Calculated properties

At the r2SCAN level, NbPt$_3$ (space group #59) shows a DOS within ~0.4 eV of E$_F$ of 0.558 states/eV per atom. According to r2SCAN, a Ge substitutional on Al (Ge$_\text{Al}$) in NbCo$_4$Al (space group #216) (1 in every 4 substituted) has a DOS within ~0.4 eV of E$_F$ of 0.955 states/eV per atom, an electron spin polarization in an energy window around E$_F$ of -54.82 %, a total spin moment m$_s$ of the cell of 23.01 μB and a largest atomic spin magnetic moment of 1.665 μB. At the r2SCAN level, vanadium monosulfide (VS) (space group #187) shows a DOS within ~0.4 eV of E$_F$ of 0.689 states/eV per atom. According to HSE06, an Ir substitutional on Co (Ir$_\text{Co}$) in Heusler NbCo$_2$Al (space group #225) (1 in every 16 substituted) has a DOS within ~0.4 eV of E$_F$ of 0.174 states/eV per atom, an electron spin polarization in an energy window around E$_F$ of 59.10 %, a total spin moment m$_s$ of the cell of 16 μB and a largest atomic spin magnetic moment of 1.472 μB. According to r2SCAN, a Fe substitutional on Ir (Fe$_\text{Ir}$) in Mo$_3$Ir (space group #223) (1 in every 8 substituted) has a DOS within ~0.4 eV of E$_F$ of 0.970 states/eV per atom, an electron spin polarization in an energy window around E$_F$ of 0.96 %, a total spin moment m$_s$ of the cell of 3.769 μB and a largest atomic spin magnetic moment of 2.854 μB. According to LDA, Sb substituting for Sn (7-fold site) in Co3Sn7 (space group Im-3m) (1 in 28) has a DOS within ~0.4 eV of E$_F$ of 0.508 states/eV per atom. According to optPBE-vdW, a neutral missing Sb atom (v$_\text{Sb}$) (next to 2 Ir and 8 Zr) in Zr$_{10}$IrSb$_5$ (space group #5) (32 atoms per supercell) has a DOS within ~0.4 eV of E$_F$ of 0.916 states/eV per atom. According to HSE06, a neutral Sb-on-Bi antisite defect (Sb$_\text{Bi}$) in PtBiSb (space group #198) (24 atoms per supercell) has a DOS within ~0.4 eV of E$_F$ of 0.185 states/eV per atom. According to r2SCAN+SOC, ZrTaMo$_{14}$ (space group #65) has a DOS within ~0.4 eV of E$_F$ of 0.523 states/eV per atom. According to PBEsol, a neutral missing O atom (v$_\text{O}$) in A-site-ordered perovskite LaFe$_4$Cu$_3$O$_{12}$ (40 atoms per supercell) has a DOS within ~0.4 eV of E$_F$ of 0.597 states/eV per atom, an electron spin polarization in an energy window around E$_F$ of -23.63 %, a total spin moment m$_s$ of the cell of 20.11 μB and a largest atomic spin magnetic moment of 2.468 μB. At the optB86b-vdW level, TiAl2 (space group I41/amd) shows a DOS within ~0.4 eV of E$_F$ of 0.460 states/eV per atom. At the OFR2 level, MgPt$_7$ (space group #225) shows a DOS within ~0.4 eV of E$_F$ of 1.028 states/eV per atom.